Simulation summary

crystal & space group & theory & bulk modulus [GPa] \\
\hline
Mn3Cr2Ge3O12 & Ia-3d & r²SCAN+U & 151 \\